Ta₃N₅ glass, reaction Ta-N + NH3 → Ta-NH2 + H-N of one molecule with one Ta-N bond, at one 2.2 Å bond picked for a low transition state and for a low product, with the attacked Ta bonded to 6 N, and the leaving N to 3 Ta at angles of 94° and 172° to the bond; PBE0-D3(BJ) on r²SCAN+rVV10 geometries (remark: not checked against measurements; a learned potential made the glass; other bonds change too; the search is unsure in glasses with a metal); energy of the molecule beside the bond before it reacts (relative to the free gas and the empty glass) 0.23 eV
β-trisilicon tetranitride, point defect Rh_Si, charge -1, spin 1, about C1 symmetry, nucleus: Si with 4 N at 1.68 to 1.77 Å, 2.85 Å from the atom with the most spin; HSE; net spin on the atom (in its Voronoi cell) 0.005 electrons; net s spin on the atom (in its PAW sphere) -0.001 electrons; net d spin on the atom (in its PAW sphere) 0.003 electrons
interstitial H near the HfO₂/Ge(001) interface, 3.9 Å into the Ge from interface 1, the upper (001) face of Ge against HfO2, bonded to 1 Ge at charge +1, bonded to 1 Ge at charge -1; r²SCAN (remark: one site in one model; includes a wider rearrangement of the stack; not converged with the cell's size; its depth differs with its charge; the same calculation in HSE06 missed its lab check); effective correlation energy U (charge 0) -2.47 eV
rutile titanium(IV) oxide, point defect Fe_Ti, charge -1, spin 5/2, about D2h symmetry, nucleus: Ti with 6 O at 1.90 to 2.05 Å, 3.51 Å from the atom with the most spin, mean of 4 alike; DD-PBE0 on HSE06 geometries (remark: hardly checked against measurements for such a metal); isotropic ⁴⁷Ti hyperfine coupling a -0.44 MHz; axial ⁴⁷Ti hyperfine coupling b (A∥ = a + 2b) -0.14 MHz
zincblende gallium monoarsenide (F-43m), point defect Taᵢ, charge +2, spin 3/2, about Td symmetry, nucleus: Ta with 4 Ga at 2.67 to 2.68 Å and 6 As at 2.84 Å, part of the defect and with the most spin; HSE (remark: transition-metal guests' couplings missed their lab check; much of the isotropic part may be the PAW potential's error; the PAW potential made test molecules' isotropic parts too large; the orbital term is left out, and may be large; the isotropic part lacks core polarization; in a test radical the isotropic part was over 25% off the all-electron value); principal ¹⁸¹Ta hyperfine value (smallest in size) -164 MHz; principal ¹⁸¹Ta hyperfine value (middle in size) -164 MHz; principal ¹⁸¹Ta hyperfine value (largest in size) -164 MHz
4H-SiC(0001), with one OH on each top Si atom, band of the bend of OH bonded to Si (5 modes per cell) at the reacting site after the step O-H* + MoO2Cl2 → O-MoO2Cl* + HCl, 1.0 nm² cell; r²SCAN+rVV10 (remark: an idealized termination; the product may have lower forms); harmonic wavenumber of the band's lowest mode 927 cm-1; harmonic wavenumber of the band's highest mode 1000 cm-1; harmonic wavenumber (as seen by a field normal to the surface) 993 cm-1; harmonic wavenumber (as seen by a field parallel to the surface) 980 cm-1
monoclinic ZrO2 (P21/c), Cl on O's site next to Ge on Zr's site, charge -1, on the O site with 3 Zr at 2.05 to 2.16 Å, atom: Ge with 4 O at 1.92 to 2.32 Å and 1 Cl at 2.49 Å, part of the defect; r²SCAN ΔSCF (remark: such values missed their lab check); core-level Ge 2p binding-energy shift (relative to Ge on Zr's site at charge 0) -1.81 eV; initial-state part of the Ge 2p shift (relative to Ge on Zr's site at charge 0) -1.70 eV; final-state (screening) part of the Ge 2p shift (relative to Ge on Zr's site at charge 0) -0.11 eV
cubic gallium monophosphide, Zn_Ga-Mg_Ga associate, charge -1, spin 1/2, about Cs symmetry, nucleus: P with 4 Ga at 2.35 to 2.37 Å, 3.73 Å from the atom with the most spin, mean of 2 alike; HSE (remark: probably depends on the cell's size; the isotropic part lacks core polarization); principal ³¹P hyperfine value (smallest in size) -3.79 MHz; principal ³¹P hyperfine value (middle in size) -3.99 MHz; principal ³¹P hyperfine value (largest in size) 34.7 MHz
H-terminated Si₀.₅Ge₀.₅(100)-(2×1) (one H per dimer atom), band of the symmetric C-H stretch of CH3 bonded to N (2 modes per cell) at the reacting site after the step Si-H* + Hf(NEtMe)4 → Si-Hf(NEtMe)3* + HNEtMe, 1.2 nm² cell; GGA-PBEsol (remark: not checked against measurements; one random arrangement of the alloy; the product may have lower forms; rough, from few k-points); infrared intensity (per cell, summed over both in-plane directions) 61 km/mol
missing oxygen atom near the interface of o-Hf₀.₅Zr₀.₅O₂(100) on a-Al₂O₃, 2.3 Å into the amorphous Al2O3 from interface 1, at a site bonded to 3 Al; HSE (remark: one site in one model); net spin moment (charge state +2) 0.00 μB; shortest distance across the vacancy, Al-Al (charge state +2) 3.18 Å
fluorinated (10-10)-oriented wurtzite ZnO, fluorine areal density 11.9×10¹⁴ cm⁻², ligand transfer F* + AlF(CH3)2 → CH3* + AlF2(CH3), which hands CH3 to a top Zn atom (originally bonded to 4 F and 1 O), 1.34 nm² cell; HSE06-D3(BJ)//r²SCAN+rVV10 (remark: r2SCAN+rVV10 missed its lab check on barriers; a higher saddle may lie on the way; a more strongly bound state lies off this path; the surface is metastable, as it has a lower form); overall barrier (largest rise from any state to a later one, desorption included) 1.63 eV
gallium zinc oxide (amorphous, 2 Ga per 1 Zn), O atom (bonded to 2 Ga and 1 Zn; 3.64 Å from the defect) at interstitial H (charge +1; as a hydroxyl; nearest metals Ga at 2.4 Å, Zn at 2.5 Å, Zn at 2.6 Å, Ga at 2.8 Å and Ga at 3.1 Å); r²SCAN (remark: such values missed their lab check; a learned potential made the glass); quadrupole coupling C_Q of ¹⁷O 5.64 MHz; field-gradient asymmetry η 0.12